{"compound": "low-density amorphous structure of InGaZnO4 at 4.75 grams per cubic centimetre", "system": "Ga atom (bonded to 4 O; 3.48 Å from the defect) at an O vacancy holding one H (charge -1; as H on metal; the missing O was bonded to 1 In, 1 Ga and 2 Zn; nearest metals Zn at 1.7 Å, Ga at 2.0 Å, Zn at 2.3 Å, In at 2.5 Å and Zn at 3.2 Å)", "method": "r²SCAN", "remark": "such values missed their lab check; a learned potential made the glass; it may ionize in a larger cell; metals trap two of the electrons, and in HSE06 such forms are almost never as stable as charge +1", "⁷¹Ga quadrupolar coupling constant C_Q [MHz]": 25.7, "quadrupole asymmetry parameter η": 0.49}
{"compound": "amorphous Ga2O3", "system": "Ga atom (bonded to 6 O; 4.00 Å from the defect) at an O vacancy (charge 0; the missing O was bonded to 3 Ga; nearest metals Ga at 1.4 Å, Ga at 1.5 Å, Ga at 2.3 Å, Ga at 3.2 Å and Ga at 3.6 Å)", "method": "HSE06 on r2SCAN geometries", "remark": "such values missed their lab check; a learned potential made the glass", "⁷¹Ga quadrupolar coupling constant C_Q [MHz]": -18.7}